{"compound": "an N dangling bond (backed by three Ga) with S in place of the N near the interface of Al2SiO5 on GaN(0001)", "system": "1.2 Å into the GaN from interface 2, the N face, (000-1), of GaN against Al2SiO5", "method": "HSE06", "remark": "one site in one model; this method missed its lab check", "defect transition level (+1/0) above EV of GaN [eV]": 1.00}